Simulation summary

Formula; Symmetry; Functional; Result
Ag₅Te₂Se₂; C2/m, #12; r²SCAN+rVV10; volume per atom 24 A^3/atom
CsYbAlTe3; Cmcm; r²SCAN+rVV10; volume per atom 37 A^3/atom
RbAm2F8; C2/m; r²SCAN; Am-projected spin moment magnitude from a calculation with spin-orbit coupling 4.83 μB
KNa4CuO2Te; P4/mmm; r²SCAN + SOC; "spin-splitting energy ΔE (VB) 0.00 meV; spin-splitting coefficient α_VB 0.00 eV Å; CB spin splitting 0.00 meV; CB spin-splitting coefficient α 0.00 eV Å"